DFT results

compound	symmetry	system	method	remark	minimum stable charge state [e]
arsenic selenide	C2/m	gallium-for-arsenic substitution, 4i site, CN = 6 (Se), mean d = 2.68 Å	r2SCAN+rVV10 with HSE06 band edges	a charge may not be stable; a further charge may be stable; a lower state may be missing; this method missed its lab check	-2
GaAl7N8	Cm	tungsten-for-aluminum substitution, alloy with ordered site occupancy, 4b crystallographic site with 4 adjacent nitrogen atoms, 1.89 Å away on average	r2SCAN with HSE06 band edges	a charge may not be stable	-2
tellurium-I	-	molybdenum interstitial defect	r2SCAN+rVV10 with HSE06 band edges	a lower state may be missing; this method missed its lab check	0.00
rhombohedral YOF	R-3m	Hf on Y's site	DD-RSH-CAM	the carriers may be the host's own; a charge may not be stable; this method missed its lab check	-1
zinc-blende AlP	F-43m	H on P's site	HSE06	a charge may not be stable; a further charge may be stable	-1
alpha-Si3N4	P31c	vanadium (V, which isn't a vacancy) on Si's site, on the 6c site with 4 N neighbours at a mean 1.74 Å	HSE06	the carriers may be the host's own; a charge may not be stable; this method missed its lab check	-2
hawleyite (cadmium sulphide)	-	arsenic-for-sulfur substitution	HSE06	a further charge may be stable; not checked against measurements	-1
α-germanium monotelluride	-	aluminum-for-germanium substitution	DD-RSH-CAM	this method missed its lab check	-1
3C-silicon carbide	-	lithium-for-carbon substitution	DD-RSH-CAM	a further charge may be stable; a charge may not be stable	-1
rhombohedral LAO	-	titanium interstitial defect	DD-RSH-CAM	a lower state may be missing; a further charge may be stable; this method missed its lab check	0.00
ZrO2	Pca21	interstitial F	DD-RSH-CAM	a lower state may be missing; a further charge may be stable; this method missed its lab check	-1
rhombohedral molybdenum disulphide	-	zinc-for-molybdenum substitution	DD-RSH-CAM	a charge may not be stable	-3